{"compound": "Zn8La4C4As3P", "space_group": "I4mm", "method": "DFT (PBE)", "energy of formation [eV per atom]": -0.22}
{"compound": "AlInB6N4P4", "space_group": "Pm", "method": "PET-MAD-S 1.6+D3(BJ) (machine-learned potential)", "energy of formation [eV per atom]": -0.20}